Computed values

tetragonal Ca2MgNZn in P4/mmm, tetragonal by PBEsol => elastic constant C33 114.9 GPa, elastic constant C44 41.99 GPa, Poisson's ratio (Hill average) 0.223, longitudinal speed of sound in a polycrystal 5.951 km/s, transverse speed of sound in a polycrystal 3.551 km/s, elastic Debye temperature 431.4 K
tetragonal Cd2MgPd5 in I4/mmm, tetragonal, same cell size and shape as MgPd5Zn2 by r2SCAN => elastic constant C33 234.8 GPa, elastic constant C44 123.9 GPa, Poisson's ratio (Hill average) 0.378, longitudinal speed of sound in a polycrystal 5.156 km/s, transverse speed of sound in a polycrystal 2.288 km/s, elastic Debye temperature 314.6 K
β-cristobalite-type GeO2 in I-42d by PBEsol => elastic constant C33 46.93 GPa, elastic constant C44 16.71 GPa, Poisson's ratio (Hill average) 0.236, longitudinal speed of sound in a polycrystal 3.700 km/s, transverse speed of sound in a polycrystal 2.175 km/s, elastic Debye temperature 284.1 K; vs experimental value: GeO2 (amorphous): Poisson's ratio 0.192; GeO2 (rutile, P42/mnm): longitudinal speed of sound 8.56 km/s (298 K), transverse speed of sound 4.85 km/s (polycrystal), Debye temperature 773.3 K (293 K, from elastic constants, Hill average of single-crystal elastic constants, ultrasonic pulse)
Mg4Pt2PdIn in R-3m, on the lattice of Mg4Pt2PdAg by r2SCAN => elastic constant C33 228.9 GPa, elastic constant C44 36.69 GPa, Poisson's ratio (Hill average) 0.350, longitudinal speed of sound in a polycrystal 4.407 km/s, transverse speed of sound in a polycrystal 2.118 km/s, elastic Debye temperature 281.0 K
BaSrSbBr in R3m by HSE06 => elastic constant C33 27.22 GPa, elastic constant C44 10.93 GPa, Poisson's ratio (Hill average) 0.282, longitudinal speed of sound in a polycrystal 2.889 km/s, transverse speed of sound in a polycrystal 1.592 km/s, elastic Debye temperature 154.2 K
K2Ta2Se3S in P3m1 by r2SCAN => elastic constant C33 145.1 GPa, elastic constant C44 42.31 GPa, Poisson's ratio (Hill average) 0.234, longitudinal speed of sound in a polycrystal 4.436 km/s, transverse speed of sound in a polycrystal 2.615 km/s, elastic Debye temperature 308.4 K
YRu2Zn3 in P6/mmm by PBEsol => elastic constant C33 281.5 GPa, elastic constant C44 61.39 GPa, Poisson's ratio (Hill average) 0.339, longitudinal speed of sound in a polycrystal 4.984 km/s, transverse speed of sound in a polycrystal 2.458 km/s, elastic Debye temperature 325.7 K
trigonal CsKP2Zn2 in P-3m1, trigonal, same cell size and shape as CsKZn2As2 by PBEsol => elastic constant C33 42.55 GPa, elastic constant C44 15.03 GPa, Poisson's ratio (Hill average) 0.157, longitudinal speed of sound in a polycrystal 3.932 km/s, transverse speed of sound in a polycrystal 2.507 km/s, elastic Debye temperature 270.7 K